Simulation summary

At the DFT (PBEsol) level, half-Heusler ErNiSb (F-43m) ((001) in-plane biaxial strain of -2.25%, no out-of-plane cell relaxation) shows a mean distance to the nearest neighbour of 2.669 Å, a shortest distance from Er to its first shell of neighbours of 2.669 Å and a longest distance from Er to its first shell of neighbours of 2.669 Å.

At the r2SCAN meta-GGA level, Ga3AlPAs3 (Cm) (+2.4% biaxial strain in the (010) plane, other dimensions held) shows a mean distance to the nearest neighbour of 2.447 Å, a shortest distance from As to its first shell of neighbours of 2.465 Å and a longest distance from As to its first shell of neighbours of 2.523 Å.